First-principles data

Formula; Symmetry; System; Functional; Remark; Result
galena (PbS); Fm-3m; W on Pb's site; r²SCAN+rVV10; -; "Bader charge of the W atom in charge state +4 1.93 e; Bader charge of the W atom in charge state +3 1.81 e; Bader charge of the W atom in charge state +2 1.68 e"
Bi3SbTe6; R-3m; interstitial tungsten atom, atomically ordered alloy; r²SCAN+rVV10; this charge state isn't settled; "Bader charge of the W atom in charge state +1 0.68 e; Bader charge of the W atom in charge state 0 0.60 e"